Calculated properties

1. InGaZnO4 in the amorphous phase, Zn atom (bonded to 5 O at 2.00 to 2.29 Å), defect-free, quenched sample 6: r2SCAN with semicore states (remark: such values missed their lab check; a learned potential made the glass) C_Q(⁶⁷Zn) 10.6 MHz